surface reaction MoO2Br2(ads) + AlH3(ads) → AlH3Br(ads) + MoO2Br(ads) on Mo(110) / harmonic transition-state theory on RPBE//rev-vdW-DF2 (remark: the path may rise further; only an estimate, as no saddle converged) / common logarithm of the rate constant of the forward reaction in s⁻¹ per site, at 200 °C and unit coverages: 3.2 / common logarithm of the rate constant of the forward reaction in s⁻¹ per site, at 300 °C and unit coverages: 4.7 / common logarithm of the rate constant of the forward reaction in s⁻¹ per site, at 400 °C and unit coverages: 5.8
reaction Rh(MeCp)(chd)(g) + 33/2 H2(g) → Rh(s) + 12 CH4(g), chd: 1,3-cyclohexadiene / ωB97M-V with measured sublimation enthalpies (remark: this method missed its lab check) / ΔrH(298 K): -12.43 eV
diamond cubic silicon in Fd-3m, nearest-neighbor Va_Si–In_Si pair, charge 0, spin 1/2, about C2h symmetry, nucleus: Si with 4 Si at 2.36 to 2.38 Å, 3.93 Å from the atom with the most spin, mean of 2 alike / r²SCAN on HSE06 geometries (remark: sensitive to the k-mesh; the isotropic part lacks core polarization) / A_iso(²⁹Si): -12.2 MHz / anisotropic HF interaction constant b for ²⁹Si (defined by A∥ = a + 2b): -1.97 MHz
underdense amorphous InGaZnO4 of density 5.53 g/cm³, Zn atom (bonded to 5 O; to 4 O without the defect; 3.56 Å from the defect) at an O vacancy holding two H (charge 0; as two H on metals; the missing O was bonded to 4 In; nearest metals In at 2.1 Å, In at 2.3 Å, In at 2.3 Å, In at 2.5 Å and Zn at 3.5 Å) / HSE06 on r²SCAN geometries (remark: such values missed their lab check; a learned potential made the glass; the structure isn't a minimum in HSE06) / C_Q (e²qQ/h) of ⁶⁷Zn: -16.3 MHz
NiF(ads) on NiSi(111) with Ni/Si termination / optB88-vdW//rev-vdW-DF2 (remark: the same calculation in rev-vdW-DF2 missed its lab check; a bond is so stretched that an adsorbate may be little more than its pieces; some starts fell apart, so it may be short-lived) / formation energy referenced to solid Ni and gas-phase HF and H2: -1.34 eV
monoclinic gallium oxide, nearest-neighbor Va_Ga–Ge_Ga pair, charge 0, spin 1, on the Ga site with 4 O at a mean 1.84 Å and the Ga site with 4 O at a mean 1.84 Å, about C2h symmetry, nucleus: Ga with 4 O at 1.83 to 1.86 Å, 4.28 Å from the atom with the most spin, mean of 2 alike / r²SCAN on HSE06 geometries (remark: the isotropic part lacks core polarization; in a test radical the isotropic part was over 25% off the all-electron value) / isotropic hyperfine parameter a(⁶⁹Ga): -2.78 MHz / Ga-69 dipolar hyperfine constant A_dip (A∥ = A_iso + 2A_dip): 0.18 MHz
an isolated pair of neutral S and Bi atoms, lowest electronic state found, relative to the separate atoms / scalar-relativistic MP2 (remark: not checked against measurements; lacks spin-orbit coupling, which matters here) / two-body interaction energy at 1.6 Å separation: 11.54 eV / two-body interaction energy at 1.8 Å separation: 2.193 eV / two-body interaction energy at 2 Å separation: -1.715 eV
bare W(110), reaction HfCl4 → HfCl3* + Cl* at a full inhibitor layer of butylphosphonic acid (bound by BuPO3H2 → PC4H10O3* + ½ H2; 5.4 per nm²), 1.48 nm² cell, gas at 10 Pa / transition-state theory on optB88-vdW//r²SCAN+rVV10 (remark: not checked against measurements; from a constrained structure, not a true saddle; includes a rearrangement of the surface; the inhibitors move aside, over an unknown barrier; the top may be a constrained point on the way into the layer; with estimated vibrations) / log10 kr (reverse reaction, kr in s⁻¹) at 250 °C: -2.5
amorphous In-Ga-Zn-O (In:Ga:Zn = 1:1:2), O atom (bonded to 2 In and 1 Zn; 3.59 Å from the defect) at interstitial H (charge +1; as a hydroxyl; nearest metals Zn at 2.3 Å, In at 2.6 Å, In at 2.8 Å, Ga at 2.8 Å and Zn at 3.3 Å) / r²SCAN (remark: not checked against measurements; a learned potential made the glass; without the cell's charged background, about 0.2 eV higher per unit of positive charge; with the core hole its sign may differ) / initial-state chemical shift of the O 1s binding energy from its mean in the defect-free film: -0.30 eV / ΔEB(O 1s, initial state) with respect to the same site in the defect-free cell: 0.10 eV
β-silicon nitride in P63/m, nearest-neighbor Va_N–Ge_Si pair, charge -2, spin 1/2, on the N site with 3 Si at a mean 1.74 Å, about Cs symmetry, nucleus: Si with 3 N at 1.75 to 1.80 Å and 1 Ge at 2.43 Å, 2.43 Å from the atom with the most spin, mean of 2 alike / r²SCAN on HSE06 geometries (remark: the isotropic part lacks core polarization) / A_iso(²⁹Si): -158 MHz / anisotropic HF interaction constant b for ²⁹Si (defined by A∥ = a + 2b): -11.0 MHz
Cl⁺ fragment ion production via e⁻ + HfCl3(NC4H8) → HfCl2(NC4H8) + Cl⁺ + 2e⁻ in the gas phase, ligand: pyrrolidino / PBE0-D3(BJ)//ωB97X-D3(BJ) (remark: not checked against measurements) / thermochemical onset at 0 K: 18.23 eV
H-loss step CH3CH* → CH2CH* + H* on the ScSi(010) slab (Sc/Si-terminated, bulk cell edges c < a < b) / harmonic transition-state theory on optB88-vdW//rev-vdW-DF2 (remark: the same calculation in rev-vdW-DF2 missed its lab check on barriers) / 200 °C forward rate constant, log10(k/s⁻¹): 9.1 / 300 °C forward rate constant, log10(k/s⁻¹): 9.7 / 400 °C forward rate constant, log10(k/s⁻¹): 10.1 / lg(k_rev/s⁻¹) at 300 °C, site-normalised, unit coverages: 5.0
elementary step Ti(C2H5)(CH3)Cl2(ads) + H(ads) → Ti(CH3)Cl2(ads) + C2H6(ads) on the Al-terminated (110) surface of Al3Ti / harmonic transition-state theory on optB88-vdW//rev-vdW-DF2 (remark: the same calculation in rev-vdW-DF2 missed its lab check on barriers) / common logarithm of the rate constant of the forward reaction in s⁻¹ per site, at 200 °C and unit coverages: 4.5 / common logarithm of the rate constant of the forward reaction in s⁻¹ per site, at 300 °C and unit coverages: 6.1 / common logarithm of the rate constant of the forward reaction in s⁻¹ per site, at 400 °C and unit coverages: 7.2 / lg(k_rev/s⁻¹) at 300 °C, site-normalised, unit coverages: 1.6
amorphous In-Ga-Zn-O (In:Ga:Zn = 1:3:2), Ga atom (with a share of the trapped electrons; neighbours O at 1.80, 1.86 and 1.96 Å; nearest metal Ga at 2.47 Å; 1.45 Å from the defect) at an O vacancy (charge 0; the missing O was bonded to 3 Ga; nearest metals Ga at 1.4 Å, Ga at 1.7 Å, Ga at 2.1 Å, Ga at 3.5 Å and Ga at 3.5 Å) / r²SCAN ΔSCF (remark: not checked against measurements; a learned potential made the glass) / ΔBE(Ga 2p) relative to the Ga mean in the defect-free film: -0.57 eV
isolated slab with 6 metal-atom layers built from bulk P21/c ZrO2 in the (-111) orientation, bare, doped with 1 Sr for Zr and 1 O vacancy per 44 Å² cell, dopants in the outermost cation layer / PBEsol on r²SCAN+rVV10 geometries (remark: the same calculation in r2SCAN+rVV10 missed its lab check) / segregation energy from the film's middle (negative if favorable): -2.308 eV per Sr
overlayer of NH on Si-terminated C49-TiSi2(021) (a < c < b setting), 1.36 nm² cell / rev-vdW-DF2 (remark: not checked against measurements) / E_form per adsorbate (mean, 0.7 nm⁻², reference states NH3(g), H2(g)): -0.88 eV / E_form per adsorbate (mean, 2.2 nm⁻², reference states NH3(g), H2(g)): -0.81 eV / E_form per adsorbate (mean, 3.7 nm⁻², reference states NH3(g), H2(g)): -0.75 eV / E_form per adsorbate (mean, 5.9 nm⁻², reference states NH3(g), H2(g)): -0.68 eV / E_form per adsorbate (mean, 7.4 nm⁻², reference states NH3(g), H2(g)): -0.60 eV
ordered Hf0.5Zr0.5O2 in P21, S_O defect, an ordered alloy, on the 2a site with 2 Zr + 1 Hf + 1 O neighbours at a mean 2.21 Å, with the pure elements as reservoirs / rev-vdW-DF2 with HSE06 band edges (remark: not checked against measurements) / defect formation energy E^f for a mid-gap Fermi level: 4.97 eV / equilibrium charge state for a mid-gap Fermi level: 0.00 e
wurtzite aluminum nitride, Se_N defect, charge -1, no free-carrier scattering, 1e20 defects/cm³, averaged over directions / HSE06 (partly with r²SCAN force constants) + T-matrix and Boltzmann transport (remark: the same calculation in r2SCAN missed its lab check on dopants that give free carriers) / κL (300 K, defect mass perturbation only): 160 W m-1 K-1
a 2-atom Zn cluster on bare monoclinic HfO2(-111), lowest form found, unreacted with the surface / rev-vdW-DF2 (remark: the same calculation in r2SCAN+rVV10 missed its lab check) / average adatom–adatom binding energy per atom of the cluster, isolated-adatom reference (positive = attractive): 0.02 eV / energy to remove one atom from the cluster as an isolated adatom: 0.05 eV / ΔE per atom relative to bulk metal: 0.82 eV / Eb/n relative to isolated gas-phase atoms (positive = bound): 0.28 eV
α-quartz SiO2 in P3221, F on O's site next to F on O's site, in its lowest form at each charge / HSE06 (remark: the pair may not be bound; its two charges lie on unlike sites or axes; not checked against measurements) / E(0/2+) - E_VBM: 3.34 eV / linear pressure coefficient of ε(+2/0) − E_VBM: 85 meV/GPa / pressure coefficient of the energy separation from the (+2/0) level up to the CBM: 20 meV/GPa
the reactant complex of the gas-phase reaction MoOF4 + Si(NH2)(OSiH3)3 → MoO(NH2)F3 + SiF(OSiH3)3, singlet; second reactant: a molecular model of an amino group on oxide; surface modeled: silicon oxynitride / ωB97X-D3(BJ) / Mo-F bond length (bond that breaks during the reaction): 1.87 Å / Mayer bond order of the Mo–F bond broken in the reaction: 0.81 / Si-N bond length (bond that breaks during the reaction): 1.76 Å / Mayer bond order of the Si–N bond broken in the reaction: 1.04 / d(Mo–N) for the bond formed by the reaction: 2.41 Å / MBO of the Mo–N bond that forms in the reaction: 0.40
amorphous Ga-Zn-O with Ga:Zn = 1:2, O atom (bonded to 2 Ga and 1 Zn; 3.29 Å from the defect) at interstitial H (charge -1; as H on metal; nearest metals Zn at 1.7 Å, Zn at 1.7 Å, Zn at 2.6 Å, Ga at 2.6 Å and Zn at 3.4 Å) / LAK on r²SCAN geometries (remark: such values missed their lab check; a learned potential made the glass; usually not the lowest form at this charge; the sign means little, as η is near 1) / C_Q(¹⁷O): 4.76 MHz
gaseous Ni(OMe)2⁻, anion of: dimethoxonickel / ωB97M-V//ωB97X-D3(BJ) / ground-state multiplicity: 2
SiBr⁻ + F dissociation channel of isolated SiFBr⁻ / ωB97M-V//ωB97X-D3(BJ) (remark: not checked against measurements) / E_diss at 0 K: 5.93 eV